We ran rSCAN on Nb2CAs MAX phase and found that its density of states within about 0.4 eV of the Fermi energy is 0.341 states/eV per atom.
When an InNbSi2(11-20) slab (R3m) (film thickness 5.2 Å) is calculated with DFT-PBEsol, the avg. NN distance rNN is 2.520 Å, the vertical distance between the film's topmost and bottommost nuclei is 4.189 Å and the shortest interatomic distance d_min is 2.375 Å.
We ran vdW-DF on rock-salt LaSe and found that its density of states within about 0.4 eV of the Fermi energy is 0.680 states/eV per atom.
We ran optB86b-vdW on a FePdSi2(001) slab (P2_1) (film thickness 14.0 Å) (remark: doubtful: it includes the strain energy of another functional's geometry) and found that its specific surface energy is 1.93 J m⁻².